Q: What does harmonic transition-state theory on r2SCAN+rVV10//rev-vdW-DF2 give for the reaction Mo((CH3)3CN)2(N(CH3)2)2* → Mo((CH3)3CN)2(N(CH3)2)* + N(CH3)2* on Mo(321) precovered with 16.2 B per nm² (lateral cell area: 1.67 nm²) (remark: the same calculation in rev-vdW-DF2 missed its lab check on clean surfaces' barriers; may be too fast, as any rise to the separated fragments isn't counted)?
A: The log10 of the reaction probability per gas-surface collision at 300 °C is 0.0.

Task: estimate the harmonic transition-state theory on r2SCAN+rVV10//rev-vdW-DF2 result for H loss from adsorbed H2O to give OH* and H* on Ru(0001) after preadsorption of 1.9 C5H5 per nm² (lateral cell area: 1.59 nm²) (remark: the same calculation in rev-vdW-DF2 missed its lab check on clean surfaces' barriers; any barrier to entering the layer is left out).
Answer: log10(sr) at 300 °C, with sr the reactive sticking coefficient without blocking by the layer -1.9